Calculated properties

Compound	Case	Functional	Remark	Initial-state O 1s binding-energy shift (relative to its element's mean in the defect-free film) [eV]	Initial-state O 1s binding-energy shift (relative to the same atom without the defect) [eV]
amorphous-phase InGaZnO$_{4}$	O atom (bonded to 1 In, 1 Ga and 1 Zn; 3.85 Å from the defect) at an O vacancy holding two H (charge 0; as two H on metals; the missing O was bonded to 2 In and 1 Zn; nearest metals In at 2.0 Å, In at 2.4 Å, Zn at 3.2 Å, Ga at 3.3 Å and Ga at 3.6 Å)	DFT (r2SCAN)	not checked against measurements; a learned potential made the glass; with the core hole its sign may differ	-0.23	0.02